First-principles data

Calculations on CdZn7S7Se (P3m1) with DFT (PBEsol) yield an elastic stiffness c13 of 44.91 GPa, an elastic stiffness c33 of 139.6 GPa, an elastic stiffness c44 of 25.08 GPa, a VRH Poisson's ratio of 0.319, a longitudinal wave velocity of the polycrystalline aggregate of 5.038 km/s and an isotropic aggregate VS of 2.600 km/s.
With DFT (PBEsol), we obtain for Li1 P1 Zn1 (P6_3mc, #186) an elastic stiffness c13 of 24.54 GPa, an elastic stiffness c33 of 135.9 GPa, an elastic stiffness c44 of 47.42 GPa, a VRH Poisson's ratio of 0.227, a longitudinal wave velocity of the polycrystalline aggregate of 5.894 km/s and an isotropic aggregate VS of 3.502 km/s.